Q: What does PBEsol on HSE06 geometries give for the Lu-Ti pair (LuHf–TiHf) in m-HfO2 (charge 0, spin 1/2, about C1 symmetry, nucleus: Lu with 7 O at 2.14 to 2.33 Å, part of the defect, 3.91 Å from the atom with the most spin) (remark: the isotropic part lacks core polarization)?
A: The ¹⁷⁵Lu isotropic hyperfine parameter a is -3.21 MHz and the anisotropic ¹⁷⁵Lu hyperfine constant b (A∥ = a + 2b) is -0.01 MHz.